Simulation summary

GaAl3As2P2 (Pm), neutral As vacancy (next to 4 Al), 32-atom cell; DFT (PBEsol); net μ_spin per cell 0.924 Bohr magnetons; largest local spin magnetic moment μ_spin 0.041 Bohr magnetons
Br5 Cl1 Rb2 Zr1 (I4mm, no. 107), substitutional S impurity at the Cl site, site fraction 1/4; r2SCAN meta-GGA; net μ_spin per cell 1 Bohr magnetons; largest local spin magnetic moment μ_spin 0.559 Bohr magnetons
Ag1 Er1 O8 W2 (C2/m, no. 12), substitutional Mo impurity at the W site (4-fold site), site fraction 1/4; revPBE0; net μ_spin per cell 6 Bohr magnetons; largest local spin magnetic moment μ_spin 2.958 Bohr magnetons
barium titanium oxide (BaTiO3) (Amm2, no. 38), substitutional Mg impurity at the Ti site, site fraction 1/8; AK13 (remark: doubtful: the moment doesn't fit the electron count, so bands are partly filled on this k-mesh); net μ_spin per cell 1.203 Bohr magnetons; largest local spin magnetic moment μ_spin 0.128 Bohr magnetons
Al1 Ga1 S3 (R32, no. 155), substitutional Sb impurity at the S site (site 1 of 2), site fraction 1/24; DFT-LDA; net μ_spin per cell 0.991 Bohr magnetons; largest local spin magnetic moment μ_spin 0.446 Bohr magnetons
zinc orthogermanate (Zn2GeO4) (I4_1/amd, no. 141), substitutional Bi impurity at the Ge site, site fraction 1/4; DFT (PBEsol) (remark: doubtful); net μ_spin per cell 0.208 Bohr magnetons; largest local spin magnetic moment μ_spin 0.033 Bohr magnetons
Ag1 O2 Rb5 Te1 (P4/mmm, no. 123), substitutional Cd impurity at the Ag site, site fraction 1/4; DFT (PBEsol); net μ_spin per cell 0.926 Bohr magnetons; largest local spin magnetic moment μ_spin 0.049 Bohr magnetons
Pb4 Se1 Te3 (Pmmm, no. 47), neutral Pb vacancy (site 3 of 3), 32-atom supercell; vdW-DF2 (remark: doubtful: the moment doesn't fit the electron count, so bands are partly filled on this k-mesh); net μ_spin per cell 0.992 Bohr magnetons; largest local spin magnetic moment μ_spin 0.111 Bohr magnetons
InGa3AlN5 (R3m), neutral N vacancy (site 3 of 5), 40-atom cell; DFT (PBEsol) (remark: doubtful); net μ_spin per cell 0.250 Bohr magnetons; largest local spin magnetic moment μ_spin 0.015 Bohr magnetons
Ca3 In1 Na3 P4 (P6_3mc, no. 186), neutral P vacancy (4-fold site), 44-atom supercell; r²SCAN+D4 (remark: doubtful: the moment doesn't fit the electron count, so bands are partly filled on this k-mesh); net μ_spin per cell 0.775 Bohr magnetons; largest local spin magnetic moment μ_spin 0.032 Bohr magnetons
Mg1 S2 Te2 Zn3 (P3m1, no. 156), substitutional Al impurity at the Mg site (next to 3 S and 1 Te), site fraction 1/6; r²SCAN+D3(BJ)-ATM (remark: doubtful); net μ_spin per cell 0.163 Bohr magnetons; largest local spin magnetic moment μ_spin 0.028 Bohr magnetons
Fe1 La2 Li1 O6 (R-3, no. 148), substitutional Ru impurity at the Fe site, site fraction 1/4; vdW-DF-cx (remark: not the ground state); net μ_spin per cell 11.96 Bohr magnetons; largest local spin magnetic moment μ_spin 2.269 Bohr magnetons